First-principles data

An ordered alloy with O on 1 of 16 Ge sites in Ge (Fd-3m) (neutral Ge15O cell of symmetry Imm2, in shear on (111) along [11-2], other stresses relaxed) was studied in DFT (PBEsol) (remark: not checked against measurements; the cell distorts with no load, and only one orientation of that was followed; earlier instabilities weren't tested), where its ideal shear strength (first maximum of the true stress) equals 3.47 GPa, its γ_eng at τ_peak equals 21 % and its ideal shear strength change (τ_alloy − τ_host)/τ_host equals -26.6 %.
Within RPBE, TaN (tantalum nitride) (P-6m2) (WC-type phase, under pure shear stress on (11-20) along [0001]) (remark: the same calculation in r2SCAN missed its lab check; in r2SCAN an instability sets in before the peak) is found to have an ideal shear strength (first maximum of the true stress) of 32.3 GPa.
Ru (ruthenium) (Fm-3m) ((111)[11-2] shear with a fixed superimposed hydrostatic pressure of 8 GPa, other stresses relaxed to their hydrostatic values, stress and strain in excess of the hydrostatic preload) was studied in r2SCAN meta-GGA (remark: not checked against measurements; in r2SCAN an instability sets in before the peak), where its ideal shear strength (first maximum of the true stress) equals 25.4 GPa and its γ_eng at τ_peak equals 21 %.
Within r2SCAN meta-GGA, Pd2Al3 (P-3m1) (D513 structure, in shear on (10-11) along [-12-10], other stresses relaxed) (remark: this method missed its lab check; the indices depend on the axes' setting, which may be turned 180° about c from the usual one; in r2SCAN an instability sets in before the peak) is found to have an ideal shear strength (first maximum of the true stress) of 14.1 GPa and a ratio of ideal shear strength to shear modulus of 0.178.
IrO2 (iridium oxide) (P42/mnm) (rutile type, shear system (001)[010], other stress components held at zero) was studied in DFT (PBEsol) (remark: the same calculation in r2SCAN missed its lab check), where its ideal shear strength (first maximum of the true stress) equals 35.2 GPa.
Within DFT (PBEsol), Al3Ru2 (I4/mmm) (Os2Al3-type phase, under pure shear stress on (010) along [100]) (remark: the same calculation in r2SCAN missed its lab check; in r2SCAN an instability sets in before the peak) is found to have an ideal shear strength (first maximum of the true stress) of 26.8 GPa.
BeTe (beryllium telluride) (F-43m) (shear plane (111), shear direction [1-10], remaining stresses zero) was studied in DFT (PBEsol) (remark: the same calculation in r2SCAN missed its lab check), where its ideal shear strength (first maximum of the true stress) equals 7.03 GPa.
Co (cobalt) (Fm-3m) (shear plane (111), shear direction [-1-12], remaining stresses zero) was studied in RPBE (remark: the same calculation in PBEsol missed its lab check; the functionals may not fail in the same way; in PBEsol an instability sets in before the peak), where its ideal shear strength (first maximum of the true stress) equals 15.2 GPa.
Within r2SCAN meta-GGA, InN (P63mc) (wurtzite structure, in shear on (0001) along [2-1-10], other stresses relaxed) (remark: this method missed its lab check) is found to have an ideal shear strength (first maximum of the true stress) of 9.05 GPa and a ratio of ideal shear strength to shear modulus of 0.178.